Calculated properties

compound & space group & system & method & electronic DOS in a window of about ±0.2 eV centered on the Fermi energy [states/eV per atom] \\
\hline
Zr$_3$PdPtNiAl$_3$ & P$\bar{6}$ & - & HSEsol+SOC & 0.229 \\
Ga5PN2Sb2 & R3m & - & r²SCAN+D4 & 0.197 \\
Ba$_2$Ni$_2$In & R$\bar{3}$m & at 2 GPa & PBEsol & 1.035 \\
Ca2HfZrSbP3 & Pm & at 4 GPa & r²SCAN+rVV10 & 0.149 \\
Sn$_4$S$_5$ & I4/m & - & r2SCAN & 0.392 \\
Ta$_2$TiWC$_3$ & R3m & - & SCAN & 0.450 \\
LaGaSi & Pmmm & - & rVV10 & 0.306 \\
TaAlCo$_4$ & F$\bar{4}$3m & - & r2SCAN & 1.179 \\